C on Si's site with added H near the interface of nitrided SiO2 on the polar faces of 4H-SiC (interface 1, nitrided SiO2 against the Si face ((0001)) of 4H-SiC, 3.2 Å into the 4H-SiC) was studied in hybrid DFT (HSE06) (remark: one site in one model; the passivant doesn't stay bonded at the defect; this method missed its lab check), where its +1/0 CTL referenced to the 4H-SiC VBM equals 1.59 eV and its 0/-1 CTL referenced to the 4H-SiC VBM equals 1.98 eV.